Task: estimate the DFT-PBEsol result for a neutral Si-on-Ge antisite defect (site 2 of 2) in ordered Si0.5Ge2.5N4 in #82 (28-atom cell, chemical potentials of the pure elements).
Answer: formation energy -2.44 eV

Task: estimate the rev-vdW-DF2 result for a two-dimensional crystal of niobium tin sulfide (NbSnS4) in #10 (number of layers: 2).
Answer: work function 6.11 eV

Task: estimate the PBEsol+U result for vanadium substituting for Zr in scheelite-type zirconium silicate (1 of 4 replaced).
Answer: net spin moment of the cell 0.995 μB and largest spin moment on one atom 1.088 μB

Q: What does DFT-r2SCAN give for a two-dimensional crystal of yttrium monochloride?
A: The lattice constant a is 3.751 Å, the mean distance to the nearest neighbour is 2.772 Å, the height between the outermost atoms is 6.316 Å and the mean distance from Cl to its 3 nearest neighbours is 2.772 Å.

Q: What does RPBE give for the (10-10) surface of α-Zr in P63/mmc (11.0 Å film)?
A: The work function is 3.67 eV.
In experiments on Zr (P63/mmc), the work function is 4 eV.

Task: estimate the DFT-PBEsol result for a two-dimensional crystal of tungsten disulfide.
Answer: electron affinity 3.80 eV

Q: What does TPSS give for a two-dimensional crystal of cadmium chloride?
A: The ionization potential is 8.07 eV.

Q: What does DFT-PBE give for the (100) surface of Pd2GeSi in Pmn21 (6.9 Å film) (remark: doubtful)?
A: The density of states within about 0.2 eV of the Fermi level is 0.354 states/eV per atom.

Q: What does DFT-PBEsol give for a two-dimensional crystal of Bi3SbSeSTe4 (remark: doubtful)?
A: The electron affinity is 4.43 eV.

Q: What does DFT-PBEsol give for HfZrCN(11-20) surface in #156 (9.6-Å-thick slab)?
A: The surface energy is 3.08 J/m2.

Task: estimate the AM05 result for Se substituting for Br in Li3Cl2Br in #12 (1 of 5 replaced).
Answer: net spin moment of the cell 0.999 μB and largest spin moment on one atom 0.435 μB

Q: What does DFT-PBEsol give for the (11-20) face of hafnium tantalum carbide (HfTaC2) in #166 (8.0-Å-thick slab)?
A: The work function is 3.79 eV.